DFT results

Formula; Space group; Method; Mean separation ⟨d⟩ between antimony and its 22 closest neighbors [Å]
Zr6BiSb2O6; Fmmm; r2SCAN; 3.432